DFT results

Q: What does HSE12 give for the (0 1 0) LaAu3Al3 surface [Pmmn] (10.6 Å film)?
A: The work function φ is 4.12 eV.

Q: What does r2SCAN give for the (11-20) Ti2PtCuAl2 surface [P-6m2] (6.5 Å film)?
A: The work function φ is 4.73 eV.

Q: What does HISS give for the (110) surface of Ti5Te4 [I4/m] (7.1 Å film)?
A: The work function φ is 3.98 eV.

Q: What does r2SCAN+SOC give for the (001) surface of TiNb4C4 [I4/m] (6.7 Å film)?
A: The work function φ is 3.54 eV.